* YPtPdIn in P6_3mc, neutral platinum vacancy defect (Vac(Pt)), 32-atom cell, from the pure elements: PET-MAD-S 1.6 (machine-learned potential) energy of formation 2.0 eV
* AuCu I, antimony substituting for copper (Sb(Cu)), 1 in 16: DFT (PBEsol) N(E) within ~0.4 eV of EF 0.303 states/eV per atom
* TaMo3S4Se4, sheet: DFT (PBEsol) (remark: doubtful) workfunction 5.4 eV
* Hf3Zr2TaN6 in P3m1, phosphorus substituting for nitrogen (P(N)) (site 1 of 6), 16.7% P: WC N(E) within ~0.4 eV of EF 0.321 states/eV per atom
* Ni4CuIn in F-43m, neutral Ni vacancy, 24-atom cell: r2SCAN meta-GGA (remark: doubtful) mean outward NN displacement Δr around the defect -0.058 Å, largest atomic shift in the host crystal 0.065 Å
* TaAs in P63/mmc, (11-20) surface, 10.0 Å film: r2SCAN meta-GGA N(E) within ~0.2 eV of EF 0.378 states/eV per atom
* ordered Mg0.4Cd0.6S0.2Te0.8 in R3m: PET-MAD-S 1.6 (machine-learned potential) ΔHf -0.8 eV atom⁻¹
* quadruple perovskite YV4Cu3O12: r²SCAN+D3(BJ) N(E) within ~0.4 eV of EF 0.348 states/eV per atom, spin polarisation in the vicinity of the Fermi level 98.67 %, maximum local spin moment 0.925 μB
* (11-20)-oriented epsilon-W2C surface, 7.8 Å film: MACE-MPA-0 (machine-learned potential) surface energy σ 3.7 J/m2
* W2Mo in C2/m, manganese substituting for tungsten (Mn(W)) (next to 6 Mo and 2 W), 1 in 16: r2SCAN meta-GGA lattice constant a 4.464 Å, lattice constant b 13.39 Å, length of lattice vector c 3.157 Å, mean distance between the dopant and its 8 nearest neighbours 2.740 Å, relative variation of the volume per atom -0.592 %
* Ni8Sb in I4/mmm: DFT (PBEsol) lattice constant a 7.513 Å, length of lattice vector c 3.587 Å, mass per unit volume 9.698 g/cm^3, mean nearest-neighbour distance 2.433 Å, shortest interatomic distance 2.401 Å
* (110)-oriented MgTiCuIn surface in P4mm, 6.4 Å film: r2SCAN meta-GGA workfunction 4.0 eV
* (010)-oriented ordered In0.2Ga0.6Al0.2P surface in Cm, 5.9 Å film: DFT (PBEsol) electron affinity (EA) 5.0 eV
* ordered Si0.5Ge0.5 in P2_1: r2SCAN meta-GGA (remark: doubtful: it includes the strain energy of another functional's geometry) ΔHf 0.2 eV atom⁻¹
* TbRh2Ge2 in I4/mmm: PBEsol+DMFT largest local d moment surviving at long times in the paramagnet 0.038 μB, largest instantaneous d-shell magnetic moment 1.194 μB, quasiparticle mass renormalization 1.056
* Sr3Al2Ge2 in Immm, (010) surface, 4.8 Å film: DFT (PBEsol) surface energy σ 0.8 J/m2
* Ta2WMo6 in C2/m, (001) surface, 9.8 Å film: HSE06 hybrid DFT workfunction 3.8 eV
* (100)-oriented LaAg2Al2 surface in I4/mmm, 6.7 Å film: HSE12s (remark: doubtful: it includes the strain energy of another functional's geometry) surface energy σ 1.2 J/m2
* YMnFeGe2 in F222: DFT-LDA magnetic moment per atom 0.6 Bohr magnetons per atom
* Lu12AsPS8 in Amm2: r²SCAN+rVV10 N(E) within ~0.4 eV of EF 0.469 states/eV per atom
* CaHOAt in C2/m, Se substituting for At, 1 in 8: HSE06 hybrid DFT computed largest energy gap near the Fermi level 2.554 eV, computed energy gap between occupied and unoccupied states 0.000 eV
* Ca2NiAuN in P4/mmm, neutral gold antisite on the nickel site (Au(Ni)), 30-atom cell, from the pure elements: PET-OMat-S (machine-learned potential) energy of formation 1.1 eV
* V3Cu2 in I4/mmm: GAM N(E) within ~0.2 eV of EF 0.748 states/eV per atom
* KHfBr3 in P6_3/mmc: MACE-MPA-0 (machine-learned potential) cell volume per atom 32 Å3/atom
* NaBa3Nb2O9 in P-3m1, fluorine substituting for oxygen (F(O)) (next to 2 Nb), 1 in 18: r2SCAN meta-GGA energy of substitution -3.6 eV
* Fe5Al8 in I-43m: r2SCAN meta-GGA N(E) within ~0.4 eV of EF 0.335 states/eV per atom, spin polarisation in the vicinity of the Fermi level -35.55 %, maximum local spin moment 2.122 μB
* SrY2F8 in P4/mmm, neutral F interstitial, 33-atom cell: r2SCAN meta-GGA (remark: doubtful) total spin magnetic moment of the cell 1 μB, maximum local spin moment 0.723 μB
* CaMg2Rh in Pnma, neutral rhodium vacancy defect (Vac(Rh)), 32-atom cell, from the pure elements: PET-OMat-S (machine-learned potential) energy of formation 1.6 eV
* Sn4PtSe10 in P-3m1, neutral selenium self-interstitial (Se(i)), 45-atom cell: mBEEF (remark: doubtful: the cells may differ in a second way, such as a distortion that only some of them made, so their differences needn't come from the stated change) computed energy gap between occupied and unoccupied states 0.000 eV
* MnPd4Ni4 in I4/mmm: MACE-MPA-0 (machine-learned potential) bulk modulus B0 165 GPa
* (110)-oriented CrNi5 surface in P4/mmm, 3.5 Å film: MACE-MPA-0 (machine-learned potential) surface energy σ 2.3 J/m2
* (010)-oriented K2HgTe2 surface in C2/m, 3.5 Å film: HSE06 hybrid DFT surface energy σ 0.1 J/m2